With DFT-r2SCAN, we obtain for Ta2PdCoSi4 [Pm] (at 3 GPa) a volume of 14.0 Å³ per atom.

Calculations on Ni16Sc6Si7 [Fm-3m, #225] with DFT-PBE yield a volume of 12.8 Å³ per atom.

Calculations on Ti2CaBaO6 [P4/mmm, #123] (+1.2% (110) biaxial strain) with DFT (LDA) yield a volume of 11.8 Å³ per atom.

Calculations on WTiCN [R3m, #160] with MACE-MPA-0 (machine-learned potential) yield a volume of 10.0 Å³ per atom.

Calculations on Pd2GeSi [Pmn21] with MACE-MPA-0 (machine-learned potential) yield a volume of 15.5 Å³ per atom.

With DFT (LDA), we obtain for Li2TaNbO6 [R3] (at 4.5 GPa) a volume of 9.9 Å³ per atom.

Calculations on ZrTaBa2O6 [P4/mmm, #123] (pressurized to 5 GPa) with PBE+rVV10L yield a volume of 14.0 Å³ per atom.

With DFT-r2SCAN, we obtain for B4P2AsSb [Pmm2, #25] (-1% [001] uniaxial strain) a volume of 13.5 Å³ per atom.